amorphous GeSe2, one CO molecule, at one cell's bottleneck, centred 2.36 Å from the nearest atom of the undisturbed glass, closest contact O to Se 3.06 Å by r2SCAN+rVV10 (remark: not checked against measurements; a learned potential made the glass; one of the path's saddles is unconfirmed, so the barrier may be too low) → activation energy for permeation, from the gas phase to the top of the easiest path through the glass 0.51 eV, diffusion activation energy ED (maximum along the most favourable pathway through the glass, measured from the most stable site) 0.82 eV, permeation-barrier zero-point correction ΔE_ZPE 0.03 eV
a-Ga2O3, one Ne atom, at one cell's bottleneck, in a ring of 4 Ga and 4 O atoms, centred 1.59 Å from the nearest atom of the undisturbed glass, closest contact Ne to O 2.20 Å by r2SCAN on r2SCAN+rVV10 geometries (remark: not checked against measurements; a learned potential made the glass) → activation energy for permeation, from the gas phase to the top of the easiest path through the glass 2.52 eV, diffusion activation energy ED (maximum along the most favourable pathway through the glass, measured from the most stable site) 2.31 eV
a-MgAl2O4, one Ar atom, at one cell's bottleneck, in a ring of 4 Al, 1 Mg and 5 O atoms, centred 1.36 Å from the nearest atom of the undisturbed glass, closest contact Ar to O 2.37 Å by r2SCAN on r2SCAN+rVV10 geometries (remark: not checked against measurements; a learned potential made the glass; bonds of the glass change; a lower path may be missing) → activation energy for permeation, from the gas phase to the top of the easiest path through the glass 5.15 eV, diffusion activation energy ED (maximum along the most favourable pathway through the glass, measured from the most stable site) 2.88 eV
amorphous ZrSiO4, one N2 molecule, at one cell's bottleneck, in a ring of 3 Zr, 4 Si and 7 O atoms, centred 1.59 Å from the nearest atom of the undisturbed glass, closest contact N to O 2.41 Å by r2SCAN+rVV10 (remark: not checked against measurements; a learned potential made the glass) → activation energy for permeation, from the gas phase to the top of the easiest path through the glass 2.57 eV, diffusion activation energy ED (maximum along the most favourable pathway through the glass, measured from the most stable site) 2.76 eV, permeation-barrier zero-point correction ΔE_ZPE 0.06 eV